Formula & Case & Method & Remark & Tensile surface stress along the 5.04 Å in-plane lattice vector (compression negative) [N/m] & Surface stress component perpendicular to the 5.04 Å axis (positive in tension) [N/m] & Absolute value of the shear surface stress τ$_{xy}$ with x parallel to the 5.04 Å lattice vector [N/m] \\
\hline
free-standing HfO$_{2}$ slab (parent phase: tetragonal P42/nmc, orientation: (001), cation layers: 8) & indexed on a 3.6 × 3.6 × 5.2 Å cell, bare & r2SCAN+rVV10 & not checked against measurements & 2.15 & 2.15 & 6.17 \\
a free-standing (101) film of 8 cation layers cut from polar orthorhombic (Pca21) Hf0.5Zr0.5O2 & polar axis c, Hf and Zr in alternate planes, with 1 H2O taken up on each face and 1 × (H⁺ taken off on the positive face and H⁺ added on the negative face) per 37 Å² cell & r2SCAN+rVV10 & not checked against measurements & 0.66 & 5.01 & 0.75 \\